First-principles data

[one-shot HSE06 on r2SCAN+rVV10 orbitals and geometries] M-phase (P21/c) HfO2 (-111) film with 6 layers of metal ions and vacuum on both sides, bare, doped with 1 Ce for Hf per 44 Å² cell, dopants in the middle layers (remark: not checked against measurements): solution energy (taking up fluorite CeO2 and giving off monoclinic HfO2) = 0.871 eV per Ce